formula & symmetry & system & functional & remark & result \\
\hline
interstitial O in amorphous InGaZnO4 (cooled at 270 K/ps) & - & charge 0, as a peroxide ion, with O bonded to Ga at 1.84 Å, Zn at 2.01 Å, and O bonded to In at 2.13 Å & r²SCAN & a learned potential made the glass & O-O bond length 1.513 Å; highest harmonic wavenumber of the defect's atoms, with the host held 834 cm-1; mean Bader charge of that O -0.71 e \\
adsorbate-free Si(001)-(2×1) strained biaxially by +3.0% in the surface plane & - & reaction Ge (second layer) + Si (top layer) → Ge (top layer) + Si (second layer) (direct exchange between the top two layers; the two bonded atoms swap places directly, with no adatom or vacancy to help), 2.51 nm² simulation cell & r²SCAN+rVV10 & not checked against measurements; a bare dimer is flat rather than buckled in some state; on this stretched face a flat dimer may be lower; other bonds change too & reaction energy -0.29 eV \\
Al1 Au2 Hf3 & Fd-3m & cell and coordinates from the r²SCAN meta-GGA & r²SCAN & - & ballistic conductance per area (across the (001) plane) 0.247 ×10¹⁵ S/m²; ballistic conductance per area (across the (110) plane) 0.246 ×10¹⁵ S/m²; ballistic conductance per area (across the (111) plane) 0.246 ×10¹⁵ S/m² \\
reaction HCl* + O* → OH* + Cl* on Al-terminated θ-CuAl2(001) & - & - & harmonic transition-state theory on RPBE//rev-vdW-DF2 & a lower minimum than the products' lies just after the saddle; no saddle, as the path falls straight to the products & log10 of the backward rate constant in s⁻¹ (300 °C, per site at unit coverages) 6.9 \\
4H-silicon carbide & P6$_{3}$mc & substitutional Hf on the Si site, 4H phase, k-type Si position, uncharged, defect conc. 1E20/cm3 & HSE06 (partly with r²SCAN force constants) + T-matrix and Boltzmann transport & the same calculation in r2SCAN missed its lab check; from a small supercell, whose images affect the defect strongly & mean phonon-defect scattering rate from the force-constant change alone (2 THz) 0.30 ns⁻¹; mean phonon-defect scattering rate from the force-constant change alone (3 THz) 1.7 ns⁻¹; mean phonon-defect scattering rate from the force-constant change alone (4 THz) 6.8 ns⁻¹; mean phonon-defect scattering rate from the force-constant change alone (6 THz) 97 ns⁻¹; mean phonon-defect scattering rate from the force-constant change alone (8 THz) 130 ns⁻¹; mean phonon-defect scattering rate from the force-constant change alone (12 THz) 35 ns⁻¹ \\
amorphous MoO$_{3}$ with an OH density of 4.1 nm⁻², as a model of native Mo oxide & - & reaction O-H* + Mo(NtBu)2(NMe2)2 → O-Mo(NtBu)(NHtBu)(NMe2)2* (Mo(NtBu)2(NMe2)2 = bis(tert-butylimido)bis(dimethylamido)molybdenum), supercell area 1.46 nm², p$_{gas}$ = 10 Pa & transition-state theory on r²SCAN+rVV10 & this method missed its lab check on sticking probabilities; a lower path may exist; an electron probably moves on adsorption; one patch of a glass that a learned potential made; the adsorbed molecule is an ion; the product can fall back, so it assumes a further step that takes 1 s; with estimated vibrations & log10 of the net rate per site in s⁻¹, ignoring competing reactions (150 °C) 3.2; log10 of the net rate per site in s⁻¹, ignoring competing reactions (250 °C) 0.9; log10 of the net rate per site in s⁻¹, ignoring competing reactions (350 °C) -2.4; log10 of the net rate per site in s⁻¹, ignoring competing reactions (450 °C) -4.7 \\
amorphous indium gallium zinc oxide with an atomic ratio of In:Ga:Zn = 4:1:1 & - & O atom (bonded to 4 In; 3.20 Å from the defect) at an O vacancy holding one H (charge -1; as H on metal; the missing O was bonded to 3 In and 1 Zn; nearest metals Zn at 1.6 Å, In at 2.1 Å, In at 2.2 Å, In at 3.6 Å and In at 3.7 Å) & r²SCAN & such values missed their lab check; a learned potential made the glass; it may ionize in a larger cell; metals trap two of the electrons, and in HSE06 such forms are almost never as stable as charge +1; includes a lasting rearrangement of the glass & quadrupole coupling C_Q of ¹⁷O -2.76 MHz; field-gradient asymmetry η 0.65 \\
monoclinic hafnium oxide & - & substitutional Mo on the Hf site, minimum-energy configuration at every charge state & HSE & the supercell may bias an open shell's anisotropy; not checked against measurements & transition level above the valence band top at a hydrostatic volume change of -1.5% (0/-1) 4.065 eV; transition level above the valence band top at a hydrostatic volume change of +1.5% (0/-1) 3.847 eV; transition level above the valence band top at -2% biaxial strain in the (001) plane (0/-1) 4.138 eV; transition level above the valence band top at +2% biaxial strain in the (001) plane (0/-1) 3.819 eV; transition level above the valence band top at -1% strain under uniaxial stress along [100] (0/-1) 4.019 eV; transition level above the valence band top at +1% strain under uniaxial stress along [100] (0/-1) 3.878 eV \\
1T-hafnium disulfide & - & interstitial P & DD-RSH-CAM & a lower state may be missing; the guest may have taken a host atom's site; a further charge may be stable; this method missed its lab check & highest stable charge 3 e \\
free-standing (001)-oriented anatase TiO$_{2}$ film (I41/amd, 6 cation layers thick) & - & under -2% biaxial strain, clean surfaces & r²SCAN+rVV10 & not checked against measurements & in-plane stress along the cell's 3.70 Å edge (of the equally strained bulk crystal, positive if tensile) -5.87 GPa; in-plane stress perpendicular to the cell's 3.70 Å edge (of the equally strained bulk crystal, positive if tensile) -5.95 GPa; in-plane shear stress magnitude along the cell's 3.70 Å edge (of the equally strained bulk crystal) 0.02 GPa; surface stress along the cell's 3.70 Å edge (positive if tensile) -0.97 N/m; surface stress perpendicular to the cell's 3.70 Å edge (positive if tensile) 8.49 N/m; magnitude of the shear surface stress along the cell's 3.70 Å edge 0.00 N/m \\
Ni(cyclo[C(CHCH3)CHCHCHCH]) adsorbed on Ni-terminated δ-Ni2Si(100) (axes b < a < c) & - & - & optB88-vdW//rev-vdW-DF2 & the same calculation in rev-vdW-DF2 missed its lab check & formation energy (against Ni(s), CH4(g) and H2(g)) 5.15 eV \\
titanium-doped R3m InGaZnO$_{4}$ with a dopant concentration of 1.4×10²¹ cm⁻³ (11.1% of the zinc sites) & - & Ga and Zn on separate crystal planes, periodically arranged neutral dopants, cell fixed to the undoped r2SCAN one, spin-orbit interaction omitted & LAK on r²SCAN geometries & not checked against measurements & shift of the valence band edge on doping (aligned at the host's cores) -0.177 eV; spectral weight kept by the valence band edge 72 %; share of the valence band edge on Ti 0.6 %; spin splitting of the valence band edge (minority minus majority) 0.002 eV; shift of the conduction band edge on doping (aligned at the host's cores) 0.015 eV; spectral weight kept by the conduction band edge 98 % \\